Calculated properties

Formula; System; Method; Remark; Result
amorphous In-Ga-Zn oxide (In:Ga:Zn = 1:2:1); "Ga atom (with a share of the trapped electrons; neighbours O at 1.94, 2.01 and 2.07 Å; nearest metal Zn at 2.46 Å; 1.85 Å from the defect) at an O vacancy holding one H (charge -1; as H on metal; the missing O was bonded to 1 In, 1 Ga and 1 Zn; nearest metals Zn at 1.7 Å, Ga at 1.9 Å, In at 2.6 Å, Ga at 3.0 Å and Ga at 3.4 Å)"; r²SCAN ΔSCF; "not checked against measurements; a learned potential made the glass; it may ionize in a larger cell; metals trap two of the electrons, and in HSE06 such forms are almost never as stable as charge +1; without the cell's charged background, about 0.2 eV higher per unit of positive charge"; ΔEB(Ga 2p) with respect to the pristine-film Ga average -0.69 eV
Al2O3 on Al0.25Ga0.75N(0001); "Ga atom (bonded to 3 N at 1.97 to 2.02 Å; 1.9 Å from the defect's centre; 3.4 Å into the Al0.25Ga0.75N from the interface at the Ga face (0001) of Al0.25Ga0.75N) at an N vacancy (charge 0; spin moment 1 μB; 4.0 Å into the Al0.25Ga0.75N from the interface at the Ga face (0001) of Al0.25Ga0.75N) in a stack"; HSE06 ΔSCF; "atoms' shifts narrowly missed their lab check; one small model of the interface; the glass has partly ordered; the mean of any spin-split line"; Ga 2p BE shift (reference: mean line position inside defect-free Al0.25Ga0.75N) -0.27 eV